LDA gives a sheet of Hf₄SeS₇ (remark: doubtful: the cell and its end members may not have kept one structure) a ΔE_mix vs. isostructural 2D HfS₂ and 2D HfSe₂ of -0.207 meV per atom. MACE-MPA-0+D3(BJ) (machine-learned potential) predicts that a sheet of Hf₄Se₅S₃ (remark: doubtful: the cell and its end members may not have kept one structure) has a ΔE_mix vs. isostructural 2D HfS₂ and 2D HfSe₂ of 2.996 meV per atom.